Simulation summary

RPBE//rev-vdW-DF2 gives the surface reaction NH3(ads) + F(ads) → NH2(ads) + HF(ads) on Mo(321) bearing 10.8 preadsorbed F per nm² (1.11 nm² cell) an Ea,rev (from separately adsorbed products) of 0.59 eV.